DFT results

At the r2SCAN meta-GGA level, CdHg2ZnTeS3 (Cm) shows an enthalpy of formation of -0.45 eV/atom.

According to GGA-PBEsol, Zn2Pb3Te5 (I-4m2) has an enthalpy of formation of -0.16 eV/atom.

According to DFT-LDA, Y2LuInO (P4/mmm) has an enthalpy of formation of -1.66 eV/atom.

According to GGA-PBEsol, ScAlN2 (P2/m) has an enthalpy of formation of -1.64 eV/atom.

According to r2SCAN meta-GGA, KNaGe2H6 (Pm) has an enthalpy of formation of -0.12 eV/atom.

In the lab, GaP (sphalerite, F-43m) shows a formation enthalpy of -24.4 kcal/mol (298 K, dissociation pressure). At the MS-B86bl level, GaP (P-6m2) shows an enthalpy of formation of 0.18 eV/atom.

According to HSE06 hybrid DFT, Hf5Pd3 (P4/mmm) has an enthalpy of formation of -0.60 eV/atom.

According to GGA-PBEsol, CoGe2 (Pnnm) has an enthalpy of formation of -0.13 eV/atom.

According to HSE06 hybrid DFT, Pb3Si5Ge8 (R3m) (remark: doubtful: it includes the strain energy of another functional's geometry) has an enthalpy of formation of 0.21 eV/atom.

At the r2SCAN meta-GGA level, Sr2AuSb (Fm-3m) shows an enthalpy of formation of -1.07 eV/atom.

At the vdW-DF2 level, CsKLi2ZrSe4 (P2) shows an enthalpy of formation of -1.53 eV/atom.

According to DFT-LDA, post-perovskite CaPtO3 (remark: doubtful: it includes the strain energy of another functional's geometry) has an enthalpy of formation of -1.96 eV/atom.

At the vdW-DF3-opt1 level, AgCu3Al4 (Cmmm) (remark: doubtful: it includes the strain energy of another functional's geometry) shows an enthalpy of formation of -0.11 eV/atom.

According to DFT-LDA, Sc3GeSe2 (Immm) has an enthalpy of formation of -1.52 eV/atom.

At the DFT-LDA level, TiMo2Se6 (P3m1) (remark: doubtful: it includes the strain energy of another functional's geometry) shows an enthalpy of formation of -0.81 eV/atom.

At the GGA-PBEsol level, Rb2TlPO4 (I-42m) shows an enthalpy of formation of -1.90 eV/atom.